Computed values

Compound; Symmetry; Case; Functional; Remark; Formation enthalpy [eV]
Zr2Ti6Si7Ge; Cm; neutral Zr(Ti) (site 3 of 5), 32-atom host supercell, chemical potentials taken from the elemental phases; DFT (LDA); doubtful: it includes the strain energy of another functional's geometry; -0.49
Sc2Co3Al; R-3m; neutral Co(Al), 24-atom host supercell, chemical potentials taken from the elemental phases; DFT (r2SCAN); doubtful: the cells may be in different spin or electronic states, so their differences needn't come from the stated change; -1.00
Mg2AuIn; P4/mmm; neutral V(Au), 32-atom host supercell, chemical potentials taken from the elemental phases; DFT (PBEsol); -; 1.08
CaPb2Te3; P-3m1; neutral He interstitial, 24-atom cell, from the pure elements; MACE-MPA-0 (machine-learned potential); -; 0.48